r2SCAN meta-GGA run on Cd3As2O8 in C2, No. 5 finished: calculated energy gap = 2.13 eV
DFT (PBE) run on Rh2MgLiB in P4/mbm, No. 127 finished: mass per unit volume = 6.37 g/cm3, decomposition energy (negative if stable) = 57 meV atom⁻¹, cohesion energy = 4.59 eV atom⁻¹, Fermi-level density of states = 0.27 per eV per atom
r2SCAN+U run on FeSrSi2O6 in Cmcm, No. 63 finished: magnetic moment = 0.00 μB per atom
r2SCAN+D4 run on La(OH)3·H2O in P1 finished: calculated energy gap = 5.27 eV